DFT results

Within LAK, Ag2InGaSeTe3 in P1 is found to have a m_e* of 0.09 m0.